According to r2SCAN, the (100) facet of Mn$_2$Ga$_3$ (P4/m) has a surface energy of 1.1 J/m2.

At the r2SCAN level, the (010) facet of RbCu$_2$S$_3$ (Cmcm) shows a surface energy of 0.2 J/m2.

At the r2SCAN+D4 level, the (11-1) facet of P$_4$O$_3$S$_6$ (P2$_1$/m) shows a surface energy of 0.1 J/m2.

At the r2SCAN level, the (010) facet of ordered Cs$_{0.75}$Na$_{0.25}$Pb (Cmcm) shows a surface energy of 0.2 J/m2.

According to r2SCAN, the (01-11) facet of ScAl$_2$F$_9$ (P-3m1) has a surface energy of 1.0 J/m2.

At the r2SCAN level, the (100) facet of MnCu$_7$ (Fm-3m) shows a surface energy of 1.7 J/m2.

At the r2SCAN level, the (411) facet of CaAg$_9$Al$_2$ (I4$_1$/amd) shows a surface energy of 1.0 J/m2.

At the r2SCAN level, the (010) surface of Co3Al2B2 (Cmmm) shows a surface energy of 1.9 J/m2.

At the r2SCAN level, the (110) surface of Hf5Te4 (I4/m) shows a surface energy of 0.5 J/m2.

At the r2SCAN+rVV10 level, the (010) facet of Ag$_2$HgSnSe$_2$S$_2$ (C2) (remark: may be polar) shows a surface energy of 0.5 J/m2.

According to r2SCAN, the (100) facet of Ti$_{10}$CoAs$_5$ (I422) has a surface energy of 1.7 J/m2.

At the PBEsol level, the (331) facet of Heusler MgNi$_2$In (NSP calculation) shows a surface energy of 1.5 J/m2.

At the r2SCAN level, the (001) facet of PrTiGe (P4/nmm) shows a surface energy of 0.6 J/m2.

According to r2SCAN, the (011) facet of Mn$_2$Al$_{13}$ (P-1) has a surface energy of 1.2 J/m2.

According to r2SCAN, the (10-13) surface of Ta4Fe3 (P6/mmm) has a surface energy of 2.9 J/m2.

At the r2SCAN level, the (001) facet of Ta$_6$Mo$_5$Fe (Immm) shows a surface energy of 2.8 J/m2.

According to r2SCAN, the (310) surface of ZnBe3Se4 (P-43m) has a surface energy of 0.8 J/m2.

According to r2SCAN, the (10-12) facet of MgNi2-type NbZn$_2$ has a surface energy of 2.1 J/m2.

At the r2SCAN+rVV10 level, the (0001) facet of LiScSe$_2$ (R-3m) (remark: may be polar) shows a surface energy of 1.2 J/m2.

At the r2SCAN level, the (10-10) facet of Fe$_3$Co$_4$Ge$_2$ (P-3m1) shows a surface energy of 2.1 J/m2.

At the r2SCAN level, the (110) surface of Na3LaO3 (Pm-3m) shows a surface energy of 0.7 J/m2.

At the r2SCAN level, the (01-15) facet of Fe$_2$Co$_2$Ge (R-3m) shows a surface energy of 2.0 J/m2.

According to r2SCAN, the (100) facet of delta′-strontium metasilicate has a surface energy of 0.8 J/m2.

According to r2SCAN, the (112) facet of CaCo$_2$GeN (Cmcm) has a surface energy of 1.3 J/m2.